Crystal & System & Method & Remark & Average effective coordination number (ECN) of gadolinium atoms & Average Gd–ligand distance in the first coordination shell [Å] & Average net Bader charge per Gd atom [e] & d$_{min}$(Gd–Gd) [Å] & Separation of the closest Gd–V_O pair [Å] & Mean bond-vector change far from the dopant atoms [Å] \\
\hline
substrate-free Hf$_{0.5}$Zr$_{0.5}$O$_2$ film with a thickness of 6 cation layers, cut parallel to the (100) plane of the polar Pca21 crystal & polar axis c, Hf and Zr in alternate planes, 1×2 cell, bare, doped with 2 Gd for Hf and 1 O vacancy per 51 Å² cell, dopants in the middle layers & r²SCAN+rVV10 & not checked against measurements; the doped film is only metastable & 6.0 & 2.259 & 2.08 & 3.68 & 2.06 & 0.13 \\